Computed values

r²SCAN gives intermetallic ZrZn (Pm-3m, no. 221) a signed spin polarisation of the current (majority +, minority −) of 0.00 %, a smallest principal value of the plasma frequency tensor of 1.90 eV, an ωp (maximum over directions) of 1.90 eV, a ρλ product of 57.7 10⁻¹⁶ Ω m², a minimum ρλ over the transport axes of 57.7 10⁻¹⁶ Ω m² and a ρλ along the worst axis of 57.7 10⁻¹⁶ Ω m².
HSE predicts that AsP7 (R3, no. 146) has a formation enthalpy of 0.1 eV atom⁻¹.
r2SCAN+rVV10 gives Cs4TeI2 (Cmmm, no. 65) a mean refractive index change per unit pressure of 135.35 10⁻³ per GPa, a highest photoelastic stress coefficient of 44.99 per TPa and a max. Brillouin FOM (n⁷p²/ρv) of 746 10⁻⁹ m² s/kg.
r²SCAN predicts that LiY2S3 (C2/m) has a shear modulus of 45 GPa and a modulus of elasticity in tension of 111 GPa.
Boltzmann equation in PET-MAD, on a structure that the potential relaxed and DFT didn't predicts that dialuminum triselenide (Imm2, no. 44) (temperature: 300) has a ratio of coherences' conductivity κC to total lattice thermal conductivity at 300 K (Boltzmann equation, machine-learned force field) of 0.66 %, a Γ_4ph/Γ_total of heat-carrying modes (300 K, BTE, ML potential) of 10.0 %, a κ-weighted median phonon MFP (MLIP, BTE, 300 K) of 51.7 nm, a BTE-calculated a-axis lattice thermal conductivity κL at T = 300 K using a machine learning potential (MLP) of 15.92 W m⁻¹ K⁻¹, a κph,b (300 K, MLIP + BTE) of 7.97 W m⁻¹ K⁻¹ and a c-axis κ_lat at 300 K from Boltzmann transport with a machine-learned force field of 7.16 W m⁻¹ K⁻¹.
r²SCAN predicts that AgNiCoO4 (P21/m) has a net magnetization of 0.0 Bohr magnetons per atom.
GGA-PBEsol gives WC-type molybdenum monophosphide an electrical resistivity of a square nanowire 8 nm wide at 300 K (with SOC) of 16.4 μΩ cm.
r2SCAN+rVV10 gives Bi8Se (bismuth selenide) (P-3m1, no. 164) a D_calc of 9.85 g/cc, a ΔE vs. competing phases of 90 meV/atom, an energy of cohesion of 2.55 eV atom⁻¹ and a total density of states (TDOS) at EF of 0.77 per eV per atom.